Simulation summary

hydrogen-covered silicon (001) 2×1 surface, reaction Si3H8(g) + H* → Si2H5* + SiH4(g) (exchange with a surface group; the molecule's Si atom gives one of its own H atoms to the leaving group, and takes the surface's) at a surface Si atom, in-plane supercell area 2.36 nm² by transition-state theory on RPBE//r2SCAN+rVV10 (remark: not checked against measurements) -> log10 of the gas-surface reaction rate in s⁻¹ per free site at a reactant gas pressure of 1 Torr and 400 °C -15.4, log10 of the gas-surface reaction rate in s⁻¹ per free site at a reactant gas pressure of 1 Torr and 600 °C -11.5, log10 of the gas-surface reaction rate in s⁻¹ per free site at a reactant gas pressure of 1 Torr and 800 °C -9.1, log10 of the gas-surface reaction rate in s⁻¹ per free site at a reactant gas pressure of 1 Torr and 1000 °C -7.4
amorphous indium zinc oxide with an atomic In:Zn ratio of 1:1, O atom (of a hydroxyl; neighbours Zn at 1.96 Å (which has 4 O), Zn at 2.03 Å (5 O), Zn at 2.07 Å (5 O); H at 1.017 Å; 1.02 Å from the defect) at interstitial H (charge +1; as a hydroxyl; nearest metals Zn at 2.2 Å, Zn at 2.4 Å, Zn at 2.5 Å, In at 2.6 Å and In at 2.7 Å), broadened by 1 eV, energy scale aligned to the experimental peak of ZnO by r2SCAN with a full core hole (remark: not checked against measurements; a learned potential made the glass; includes a lasting rearrangement of the glass) -> O K-edge absorption intensity at the top of peak 1 of 3 (as a cross section) 0.83 Mb, O K-edge absorption cross section at the 2nd of 3 peaks 1.45 Mb, O K-edge XAS peak height (absolute cross section, 3rd of 3 peaks) 1.40 Mb
InGaZnO4 in a low-density amorphous state at 5.53 g/cm³, O atom (bonded to 1 In, 1 Ga and 1 Zn at 1.82 to 2.11 Å), melt-quench model no. 8, without defects by HSE06 on r2SCAN geometries (remark: such values missed their lab check; a learned potential made the glass) -> C_Q(¹⁷O) 5.93 MHz
rhombohedral Sb2Te3, Ru_{Sb} center by r2SCAN+rVV10 with HSE06 band edges + a hydrogenic model with r2SCAN's band mass (remark: an unsure finite-size correction; spin-orbit coupling matters here, and is left out; less sure for a partly filled d or f shell; this method missed its lab check) -> acceptor ionization energy (0/-) 0.00 eV, E_CBM - E(0/-) 0.43 eV
pristine (100) face of TiN, ordered monolayer of the carboxylic acid C3H6O2 (R-COOH → RCOO* + ½ H2, R = ethyl), packing density 4.48 molecules/nm², 2 per supercell by r2SCAN+rVV10 on rev-vdW-DF2 geometries (remark: this kind of calculation missed its lab check; such changes were mostly too negative) -> work function difference (coated minus uncoated) 0.22 eV
δ-Ni2Al3, structure optimized with r2SCAN by LAK + Boltzmann transport with a constant mean free path (remark: not checked against measurements) -> [ρ(B) − ρ(0)]/ρ(0) (orbital, B ⊥ J, mean of three axes, Bλ = 100 T nm) 0.63 %, [ρ(B) − ρ(0)]/ρ(0) (orbital, B ⊥ J, mean of three axes, Bλ = 1000 T nm) 17 %, longitudinal orbital MR ratio [ρ(B) − ρ(0)]/ρ(0) at Bℓ = 100 T nm, three-axis mean 0.29 %, longitudinal orbital MR ratio [ρ(B) − ρ(0)]/ρ(0) at Bℓ = 1000 T nm, three-axis mean 6.1 %
elementary step C2H4* + O* → CH2CH* + OH* on Ir(111) by r2SCAN+rVV10//rev-vdW-DF2 (remark: not checked against measurements) -> ΔE_rxn (species adsorbed separately) 0.05 eV
monoclinic ZrO2 of space group P21/c doped with Y (3.12% of cation sites) and Sc (3.12% of cation sites), compensated by vacancies on 1.56% of O sites, fully relaxed, single Zr30YScO63 SQS by DFT (PBEsol) (remark: not checked against measurements) -> mean high-frequency relative permittivity 5.22
KPb2 (P63/mmc), structure optimized with r2SCAN by r2SCAN + Boltzmann transport with a constant mean free path (remark: this method missed its lab check; the bands' parts of the mean Hall coefficient nearly cancel, so unequal scattering could change even its sign) -> apparent carrier concentration from the magnitude of the mean Hall coefficient at 295 K 4.93 ×10²² cm⁻³, μH/λ at 295 K (mean free path λ in nm) 0.575 cm²/(V s)
amorphous indium gallium oxide with an atomic In:Ga ratio of 1:2, Ga atom (bonded to 4 O; 3.70 Å from the defect) at an O vacancy (charge 0; the missing O was bonded to 1 In and 2 Ga; nearest metals Ga at 1.6 Å, Ga at 1.8 Å, In at 2.2 Å, Ga at 3.2 Å and Ga at 3.5 Å) by r2SCAN meta-GGA (remark: not checked against measurements; a learned potential made the glass; with the core hole its sign may differ) -> initial-state Ga 1s binding energy relative to the average for gallium in the defect-free film -0.03 eV, Ga 1s binding energy shift in the initial-state approximation, relative to the same atom without the defect -0.12 eV
formation of cyclo[C(CH2CH3)(SiCl)CHCHCHCH]* and Cl* from cyclo[C(CH2CH3)(SiCl2)CHCHCHCH]* on the NiSi(111) facet with Ni/Si termination by r2SCAN+rVV10//rev-vdW-DF2 (remark: the same calculation in rev-vdW-DF2 missed its lab check; the saddle has no imaginary mode on a rigid slab; the barrier may be too low, as DFT didn't follow the whole path) -> activation energy (Ea) relative to the adsorbed reactant state 0.18 eV
hydrogen-covered silicon (001)-2×1 surface with a single subsurface carbon atom immediately under the reacting site, reaction GeH4(g) + H* → GeH3* + H2(g) (exchange with a surface group; the molecule's Ge atom gives one of its own H atoms to the leaving group, and takes the surface's) at a surface Si atom, in-plane supercell area 2.36 nm² by ωB97M-V//r2SCAN+rVV10 (remark: not checked against measurements) -> activation energy from the adsorbed state 2.27 eV, transition state energy with respect to the isolated reactants 1.98 eV, Ea,rev (from adsorbed products) 2.26 eV, max(Ej − Ei) over all states i and later states j of the reaction path, including the desorbed state 2.27 eV